{"compound": "tetragonal Pd₂Au₂H", "space_group": "I4/mmm, tetragonal", "method": "r2SCAN meta-GGA", "formation energy [eV per atom]": 0.0}
{"compound": "trigonal Ba₂RuC₁₈H₁₈Cl₆", "space_group": "P-3, trigonal", "method": "r2SCAN+rVV10", "formation energy [eV per atom]": -0.5}
{"compound": "hexagonal molybdic anhydride", "space_group": "P6₃/mcm, hexagonal", "measured": "MoO3 (orthorhombic MoO3 type, Pnma): formation enthalpy = -180.3 kcal/mol (298 K)", "method": "r2SCAN+U", "formation energy [eV per atom]": -1.9}
{"compound": "rhombohedral tin sesquiselenide", "space_group": "R-3m, rhombohedral", "method": "vdW-DF-cx", "formation energy [eV per atom]": -0.4}